{"compound": "Ti3SrBa2O9", "space_group": "Amm2, #38", "system": "uniaxially strained by -1.5% along [100]", "method": "rSCAN", "theoretical band gap [eV]": 2.48}
{"compound": "InGa2N3", "space_group": "P-3m1, #164", "method": "PBEsol", "density [g/cm³]": 7.841, "mean distance to the nearest neighbour [Å]": 2.160, "lattice constant a [Å]": 3.087, "lattice constant c [Å]": 7.601, "mean distance from the Ga site to its 6 nearest neighbours [Å]": 2.142}
{"compound": "Ti6GaSb", "space_group": "P-6m2", "method": "PBEsol", "remark": "doubtful: it includes the strain energy of another functional's geometry", "formation energy [eV/atom]": -0.37}
{"compound": "Ni2Zr2GeSi3", "space_group": "Pm, #6", "method": "PBE", "density [g/cm³]": 6.069, "mean distance to the nearest neighbour [Å]": 2.468, "lattice constant a [Å]": 6.076, "lattice constant b [Å]": 3.005, "lattice constant c [Å]": 6.846, "β of the conventional cell [°]": 90.65}
{"compound": "AgYOS", "space_group": "I-4m2, #119", "system": "at a pressure of 6 GPa", "method": "HSE06", "theoretical band gap [eV]": 1.03}
{"compound": "AlGa3As4", "space_group": "Pmm2, #25", "method": "HSE06@PBE", "theoretical band gap [eV]": 1.51, "experiment": "Ga0.75Al0.25As (alloy, F-43m): band gap 1.81 eV (film, 300 K, direct, reflectivity)"}
{"compound": "Zr3Ta2C5", "space_group": "P-6m2, #187", "method": "SevenNet-l3i5 (machine-learned potential)", "formation energy [eV/atom]": -0.18}
{"compound": "RuBiO3", "space_group": "Pm-3m, #221", "method": "revPBE", "net magnetic moment [μB/atom]": 0.18}
{"compound": "SnGeSiN4", "space_group": "Pm, #6", "system": "under biaxial strain of +3% in the (100) plane", "method": "PBE", "lattice constant a [Å]": 8.096, "lattice constant b [Å]": 3.241, "lattice constant c [Å]": 8.515, "density [g/cm³]": 4.758, "mean distance to the nearest neighbour [Å]": 1.843, "shortest distance from Sn to its first shell of neighbours [Å]": 2.011}
{"compound": "Ga6P5As", "space_group": "Cm, #8", "method": "r2SCAN", "formation energy [eV/atom]": -0.51}
{"compound": "AgLi4Cl5", "space_group": "R-3m, #166", "system": "uniaxially strained by +2% along [11-20]", "method": "LDA", "volume [Å³/atom]": 16.6}
{"compound": "GeC5", "space_group": "P3m1, #156", "system": "under biaxial strain of +2.4% in the (0001) plane, other dimensions fixed", "method": "r2SCAN", "mean electron effective mass [m_e]": 0.42}